DFT results

We ran GGA-PBEsol on BaPtAl2 (R3m) and found that its orientation-averaged ρλ product is 18.39 10⁻¹⁶ Ω m², its ρ_0λ within the basal plane is 18.87 10⁻¹⁶ Ω m², its c-axis resistivity scaling figure of merit (ρ_0λ) is 17.49 10⁻¹⁶ Ω m², its Poisson's ratio (Hill) is 0.301, its isotropic aggregate V_P is 3.940 km s⁻¹ and its transverse wave speed c_T in a polycrystalline solid is 2.104 km s⁻¹.
When BaSrCu (I4mm) is calculated with GGA-PBEsol, the orientation-averaged ρλ product is 17.19 10⁻¹⁶ Ω m², the ρ_0λ within the basal plane is 15.85 10⁻¹⁶ Ω m², the c-axis resistivity scaling figure of merit (ρ_0λ) is 20.68 10⁻¹⁶ Ω m², the Poisson's ratio (Hill) is 0.249, the isotropic aggregate V_P is 2.750 km s⁻¹ and the transverse wave speed c_T in a polycrystalline solid is 1.589 km s⁻¹.
When ScPd2Ag (P4/mmm) is calculated with GGA-PBEsol, the orientation-averaged ρλ product is 46.03 10⁻¹⁶ Ω m², the ρ_0λ within the basal plane is 44.09 10⁻¹⁶ Ω m², the c-axis resistivity scaling figure of merit (ρ_0λ) is 50.47 10⁻¹⁶ Ω m², the Poisson's ratio (Hill) is 0.318, the isotropic aggregate V_P is 4.953 km s⁻¹ and the transverse wave speed c_T in a polycrystalline solid is 2.558 km s⁻¹.
When HfCuAl2 (P4/mmm) is calculated with GGA-PBEsol, the orientation-averaged ρλ product is 13.73 10⁻¹⁶ Ω m², the ρ_0λ within the basal plane is 15.56 10⁻¹⁶ Ω m², the c-axis resistivity scaling figure of merit (ρ_0λ) is 11.11 10⁻¹⁶ Ω m², the Poisson's ratio (Hill) is 0.236, the isotropic aggregate V_P is 5.413 km s⁻¹ and the transverse wave speed c_T in a polycrystalline solid is 3.181 km s⁻¹.
We ran GGA-PBEsol on LaPdAuAg (R3m) and found that its orientation-averaged ρλ product is 16.34 10⁻¹⁶ Ω m², its ρ_0λ within the basal plane is 13.35 10⁻¹⁶ Ω m², its c-axis resistivity scaling figure of merit (ρ_0λ) is 29.60 10⁻¹⁶ Ω m², its Poisson's ratio (Hill) is 0.373, its isotropic aggregate V_P is 3.359 km s⁻¹ and its transverse wave speed c_T in a polycrystalline solid is 1.512 km s⁻¹.
When TiCoAl2 (P4/mmm) is calculated with GGA-PBEsol, the orientation-averaged ρλ product is 9.767 10⁻¹⁶ Ω m², the ρ_0λ within the basal plane is 9.571 10⁻¹⁶ Ω m², the c-axis resistivity scaling figure of merit (ρ_0λ) is 10.18 10⁻¹⁶ Ω m², the Poisson's ratio (Hill) is 0.244, the isotropic aggregate V_P is 7.346 km s⁻¹ and the transverse wave speed c_T in a polycrystalline solid is 4.276 km s⁻¹.
We ran GGA-PBEsol on ZrPdIn2 (P4/mmm) and found that its orientation-averaged ρλ product is 14.68 10⁻¹⁶ Ω m², its ρ_0λ within the basal plane is 14.59 10⁻¹⁶ Ω m², its c-axis resistivity scaling figure of merit (ρ_0λ) is 14.86 10⁻¹⁶ Ω m², its Poisson's ratio (Hill) is 0.325, its isotropic aggregate V_P is 4.432 km s⁻¹ and its transverse wave speed c_T in a polycrystalline solid is 2.258 km s⁻¹.
We ran GGA-PBEsol on MgAgZn2 (I-4m2) and found that its orientation-averaged ρλ product is 11.09 10⁻¹⁶ Ω m², its ρ_0λ within the basal plane is 10.68 10⁻¹⁶ Ω m², its c-axis resistivity scaling figure of merit (ρ_0λ) is 12.01 10⁻¹⁶ Ω m², its Poisson's ratio (Hill) is 0.385, its isotropic aggregate V_P is 3.908 km s⁻¹ and its transverse wave speed c_T in a polycrystalline solid is 1.689 km s⁻¹.
When WRuNi2 (P4/mmm) is calculated with GGA-PBEsol, the orientation-averaged ρλ product is 11.23 10⁻¹⁶ Ω m², the ρ_0λ within the basal plane is 10.62 10⁻¹⁶ Ω m², the c-axis resistivity scaling figure of merit (ρ_0λ) is 12.67 10⁻¹⁶ Ω m², the Poisson's ratio (Hill) is 0.295, the isotropic aggregate V_P is 5.952 km s⁻¹ and the transverse wave speed c_T in a polycrystalline solid is 3.208 km s⁻¹.
When NiInCu2 (I-4m2) (on the lattice of NiAgCu2) is calculated with r²SCAN, the orientation-averaged ρλ product is 7.682 10⁻¹⁶ Ω m², the ρ_0λ within the basal plane is 8.236 10⁻¹⁶ Ω m² and the c-axis resistivity scaling figure of merit (ρ_0λ) is 6.772 10⁻¹⁶ Ω m².
We ran GGA-PBEsol on HfTiWSn (P4mm) and found that its orientation-averaged ρλ product is 16.75 10⁻¹⁶ Ω m², its ρ_0λ within the basal plane is 18.35 10⁻¹⁶ Ω m², its c-axis resistivity scaling figure of merit (ρ_0λ) is 14.26 10⁻¹⁶ Ω m², its Poisson's ratio (Hill) is 0.327, its isotropic aggregate V_P is 4.413 km s⁻¹ and its transverse wave speed c_T in a polycrystalline solid is 2.240 km s⁻¹.
We ran GGA-PBEsol on Sr2CaAl (P4mm) and found that its orientation-averaged ρλ product is 19.21 10⁻¹⁶ Ω m², its ρ_0λ within the basal plane is 20.70 10⁻¹⁶ Ω m², its c-axis resistivity scaling figure of merit (ρ_0λ) is 16.78 10⁻¹⁶ Ω m², its Poisson's ratio (Hill) is 0.246, its isotropic aggregate V_P is 3.699 km s⁻¹ and its transverse wave speed c_T in a polycrystalline solid is 2.148 km s⁻¹.
When Y2RuSi (P4/mmm) is calculated with GGA-PBEsol, the orientation-averaged ρλ product is 14.03 10⁻¹⁶ Ω m², the ρ_0λ within the basal plane is 16.54 10⁻¹⁶ Ω m², the c-axis resistivity scaling figure of merit (ρ_0λ) is 10.76 10⁻¹⁶ Ω m², the Poisson's ratio (Hill) is 0.321, the isotropic aggregate V_P is 4.931 km s⁻¹ and the transverse wave speed c_T in a polycrystalline solid is 2.532 km s⁻¹.
When HfTiAgCu (P4mm) is calculated with GGA-PBEsol, the orientation-averaged ρλ product is 12.08 10⁻¹⁶ Ω m², the ρ_0λ within the basal plane is 10.76 10⁻¹⁶ Ω m², the c-axis resistivity scaling figure of merit (ρ_0λ) is 16.01 10⁻¹⁶ Ω m², the Poisson's ratio (Hill) is 0.301, the isotropic aggregate V_P is 4.671 km s⁻¹ and the transverse wave speed c_T in a polycrystalline solid is 2.492 km s⁻¹.
We ran GGA-PBEsol on BaPdNiSi (R3m) and found that its orientation-averaged ρλ product is 10.95 10⁻¹⁶ Ω m², its ρ_0λ within the basal plane is 7.874 10⁻¹⁶ Ω m², its c-axis resistivity scaling figure of merit (ρ_0λ) is 49.96 10⁻¹⁶ Ω m², its Poisson's ratio (Hill) is 0.349, its isotropic aggregate V_P is 3.958 km s⁻¹ and its transverse wave speed c_T in a polycrystalline solid is 1.904 km s⁻¹.
We ran GGA-PBEsol on TiPdS2 (R-3m) and found that its orientation-averaged ρλ product is 14.12 10⁻¹⁶ Ω m², its ρ_0λ within the basal plane is 15.72 10⁻¹⁶ Ω m², its c-axis resistivity scaling figure of merit (ρ_0λ) is 11.74 10⁻¹⁶ Ω m², its Poisson's ratio (Hill) is 0.344, its isotropic aggregate V_P is 5.152 km s⁻¹ and its transverse wave speed c_T in a polycrystalline solid is 2.516 km s⁻¹.